Simulation summary

formula  case  method  remark  A_iso(115In) of the atom with the highest spin population, q = 0 [MHz]
an As vacancy with added 2 H near the interface of Al2O3 on cation-terminated In0.5Ga0.5As(001)  2.0 Å into the In0.5Ga0.5As from interface 1, the upper cation-terminated (001) face of In0.5Ga0.5As against Al2O3  HSE06 hybrid DFT  one site in one model; this method missed its lab check  9295.4
As monovacancy near the interface of HfO2-capped, In-terminated InAs(001)  depth 5.0 Å into InAs from interface 1 (top cation-terminated InAs(001)/HfO2 interface), bonded to 4 In  HSE06 hybrid DFT  one site in one model; this method missed its lab check  3350.9